CoB (space group Pnma) / optPBE-vdW / average DOS within approximately ±0.4 eV of the Fermi level 0.463 states/eV per atom
hexagonal Mg$_{14}$CrGa (space group No. 187), neutral antisite Cr on the Mg sublattice (next to 1 Cr, 1 Ga and 10 Mg), 32 atoms/cell / v2-sregTM / average DOS within approximately ±0.4 eV of the Fermi level 0.413 states/eV per atom / electron spin polarization in an energy window around E$_F$ -7.85 % / net magnetic moment of the simulation cell (spin only) 12.09 μB / largest on-site spin moment 3.830 μB
tetragonal Ti$_2$Ge (space group No. 139), Sn dopant on a Ge site, 1 of 10 replaced / r2SCAN / average DOS within approximately ±0.4 eV of the Fermi level 0.938 states/eV per atom
Ni3Sn-type Ni$_3$In / r2SCAN / average DOS within approximately ±0.4 eV of the Fermi level 0.854 states/eV per atom / electron spin polarization in an energy window around E$_F$ -40.38 % / largest on-site spin moment 0.267 μB
triclinic La$_2$Y$_3$ScTe$_6$ (space group No. 2), neutral La interstitial, 36 atoms/cell / r2SCAN / average DOS within approximately ±0.4 eV of the Fermi level 0.677 states/eV per atom
TiNbW2Al12 (space group Pmmm), neutral antisite Nb on the W sublattice (NbW), 32-atom simulation cell / r²SCAN+SOC / average DOS within approximately ±0.4 eV of the Fermi level 0.230 states/eV per atom
tetragonal Ca$_2$Pt$_3$AlGe$_4$ (space group No. 115), neutral vacancy on the Pt sublattice (4-fold site), 30 atoms/cell / LDA / average DOS within approximately ±0.4 eV of the Fermi level 0.403 states/eV per atom
orthorhombic TiMoNi$_2$Al$_4$ (space group No. 25), neutral antisite Mo on the Ti sublattice, 32 atoms/cell / PBEsol / average DOS within approximately ±0.4 eV of the Fermi level 0.601 states/eV per atom